Calculated properties

r2SCAN meta-GGA predicts that one helium atom introduced into the amorphous Ti₃₇Al₂₇C₃₆ structure (in one cell, at the highest saddle of the easiest endless path, with nearby atoms Ti 1.82, Al 2.17, Al 2.36 Å away) (remark: a learned potential made the glass; no mode is imaginary here, as the unstable one also moves the host) has a lowest of the three normal-mode frequencies of helium in a rigid host of 244 cm-1, a He vibrational frequency (host atoms fixed, middle of three modes) of 472 cm-1 and a wavenumber of the highest of three localised helium modes in a rigid host of 698 cm-1. r2SCAN meta-GGA gives one helium atom introduced into the amorphous TaN structure (in one cell, at the highest saddle of the easiest endless path, with nearby atoms Ta 1.91, N 2.08, Ta 2.27 Å away) (remark: a learned potential made the glass; no mode is imaginary here, as the unstable one also moves the host) a lowest of the three normal-mode frequencies of helium in a rigid host of 268 cm-1, a He vibrational frequency (host atoms fixed, middle of three modes) of 569 cm-1 and a wavenumber of the highest of three localised helium modes in a rigid host of 783 cm-1.